Simulation summary

Formula	Space group	Case	Functional	Result
CuMg₁₁Ni₁₂O₂₄	C2/m	-	r2SCAN+U	maximum on-site magnetic moment 1.65 Bohr magnetons; volume magnetization μ0M 0.00 T; energetic preference for ferromagnetism over the lowest-lying alternative ordering -115 meV per magnetic atom
Lu3Ti2Pt3	P63/mcm	interstitial H	DFT (r2SCAN)	H binding energy (one added atom) 1.10 eV; change in cell volume induced by one extra hydrogen atom -3.1 Å3; change in total magnetic moment of the cell on adding one H atom -1.39 Bohr magnetons
MgAl3	P63/mmc	-	DFT (r2SCAN)	surface energy weighted by Wulff facet area fractions 0.82 J m-2; area fraction of the dominant facet family in the Wulff shape 38 %; particle flatness (Wulff model) 1; crystal elongation from the Wulff construction 1.1; sphericity of the equilibrium crystal shape 0.94; formation energy of a 5-nanometer particle 0.143 eV atom⁻¹
NaSr₂IrO₆	P2₁/c	-	DFT (r2SCAN)	magnetization M 0.0 μB/atom
NdFeB₄	Pbam	-	DFT (r2SCAN)	ρ_calc 6.52 g/cm³; energy above the lowest-energy combination of other phases 78 meV atom⁻¹; total density of states (TDOS) at EF 0.24 per eV per atom
chalcopyrite BeSnAs₂	I4̄2d	-	r2SCAN+rVV10	K0 70 GPa
Na₂Li₆Ti₁₂B₃₂I(0001)	R3̄m	-	DFT (r2SCAN)	WF 3.3 eV
GaAlTe₂	P6̄m2	-	the study of doping limits (r2SCAN+rVV10, against HSE06's band edges)	p-type dopability limit above the valence band edge -0.78 eV